crystal  space group  system  method  remark  result  measured
trigonal Ni8Co3Fe  P-31m  (10-10) face, 11.0 Å slab  DFT-PBEsol  -  avg. NN distance r_NN 2.399 Å; slab thickness d between the centres of the outermost atoms 9.698 Å; minimum atomic pair distance r_min 2.327 Å  -
monoclinic Sn2Au3Sr  C2/m  -  DFT-PBEsol  -  softest optical mode frequency at q = 0 (negative if unstable) 26.46 cm-1  -
orthorhombic PdSr2  Pnma  -  DFT-r2SCAN  -  DOS within ~0.4 eV of E_F 0.526 states/eV per atom  -
La2Cu6P3  P-62m  -  DFT-PBEsol  without LO-TO splitting  ω_max(Γ) 326 cm-1  -
cubic Gd2O3  Ia-3  Rh dopant on a Gd site (site 1 of 2), site fraction 1/16  DFT-r2SCAN  -  cell spin magnetic moment 105 μ_B; maximum local spin moment 6.750 μ_B  -
monoclinic CuSc2Se  P2_1/m  N dopant on a Se site, site fraction 1/8  SevenNet-0 (machine-learned potential)  -  substitution energy E_sub -0.2 eV  -
tetragonal Cu4Ag  P4/nmm  (101) face, 10.7 Å slab  DFT-PBEsol  -  DOS within ~0.2 eV of E_F 0.311 states/eV per atom  -
orthorhombic Ag3AuLa3  Imm2  -  DFT-PBEsol  -  Θ_D (elastic) 161.7 K  -
monoclinic SnCaO3  P2_1/c  neutral missing Ca atom, 40-atom host supercell, chemical potentials taken from the elemental phases  DFT (LDA)  doubtful: it includes the strain energy of another functional's geometry  E_form 10.3 eV  -
Al4Cu2Co  -  (100)-oriented slab, roughly 12 angstroms thick, using the ordered phase's crystallographic axes, outermost aluminum atoms replaced by tin  optB88-vdW  -  vacuum work function 4.2 eV  -
rhombohedral Lu2O3  R-3c  (0001) face, 4.9 Å slab  DFT-r2SCAN  -  theoretical bandgap 2.3 eV  bulk Lu2O3 (Ia-3): band gap = 5.5 eV
La6GeAs3S2  P-1  neutral Ge interstitial, 36-atom cell  DFT (LDA)  -  DOS within ~0.4 eV of E_F 0.309 states/eV per atom  -
monoclinic NbZr2Te6  C2/m  2D form, 1 layer thick  vdW-DF2  -  DOS within ~0.2 eV of E_F 0.642 states/eV per atom  -
Cs4RuO4  -  (010) film, about 13 Å thick (on the ordered crystal's own axes)  DFT-r2SCAN  -  maximum local spin moment 1.123 μ_B  -
cubic InLaMgSr  F-43m  (110) face, 11.2 Å slab  DFT-r2SCAN  -  DOS within ~0.2 eV of E_F 0.797 states/eV per atom  -
monoclinic Al2Co3Rh3  Pm  -  DFT-PBEsol  -  DOS within ~0.4 eV of E_F 0.865 states/eV per atom; spin polarization near E_F -40.23 %; maximum local spin moment 1.851 μ_B  -
monoclinic Bi2SnIn2  C2/m  Cd dopant on an In site (2-fold site), site fraction 1/12  DFT-HSE06  -  substitution energy E_sub 0.1 eV  -
tetragonal ordered PbSe0.5Te0.5  I4_1/amd  (001) face, 9.4 Å slab  PET-MAD-S 1.6 (machine-learned potential)  -  specific surface energy 0.3 J/m²  -
trigonal Au2Ca2PSb  P3m1  (11-20) face, 4.4 Å slab  DFT-HSE06  -  theoretical bandgap 1.1 eV  -
rhombohedral ZnRh2Ba2  R-3m  (11-20) face, 4.4 Å slab  DFT-r2SCAN  doubtful  vacuum work function 2.5 eV  -
L12 SnNi3  -  Nb dopant on a Sn site, site fraction 1/8  DFT-PBEsol  -  DOS within ~0.4 eV of E_F 0.619 states/eV per atom  -
InGaAl3N5  Cm  O substituting for N (next to 2 Al, 1 Ga and 1 In), 1 in 15  optPBE-vdW  doubtful: it includes the strain energy of another functional's geometry  substitution energy E_sub -1.4 eV  -
rhombohedral GaPtRh2Sc4  R-3m  Sn dopant on a Ga site, site fraction 1/4  DFT-HSE06  -  DOS within ~0.4 eV of E_F 0.382 states/eV per atom  -
monoclinic Sn4Pb4Se3Te5  Cm  -  SG4  doubtful: it includes the strain energy of another functional's geometry  ΔE_f -0.4 eV/atom  -
monoclinic Ir5Zr  P2/m  -  DFT-PBEsol  -  volume per atom 15 A^3/atom  -
tetragonal W4Ti  I4/m  (101) face, 8.6 Å slab  DFT-HSE06  -  theoretical bandgap 0.0 eV  -
tetragonal Mo3Nb2Ti  P4/mmm  (110) face, 9.0 Å slab  PET-OMat-S (machine-learned potential)  -  specific surface energy 2.3 J/m²  -
orthorhombic RhCuSiS4  Imma  Pt dopant on a Rh site, site fraction 1/4  DFT-HSE06  -  theoretical widest band gap in the vicinity of the Fermi level 1.218 eV; theoretical gap between the highest occupied and lowest unoccupied levels 0.000 eV  -
BaInSnH  P3m1  -  DFT-r2SCAN  -  lattice parameter a 4.769 Å; lattice parameter c 5.461 Å  -
tetragonal CuRu2Ti3  P4/mmm  Au dopant on a Cu site, site fraction 1/4  r²SCAN+rVV10  -  DOS within ~0.4 eV of E_F 0.602 states/eV per atom  -
orthorhombic TaInO4  Cmmm  (100) face, 10.1 Å slab  DFT-PBEsol  -  electron affinity (EA) 6.4 eV  -
monoclinic Au2Ca3Sr4  C2/m  (010) face, 8.3 Å slab  BEEF-vdW  -  theoretical bandgap 0.0 eV  -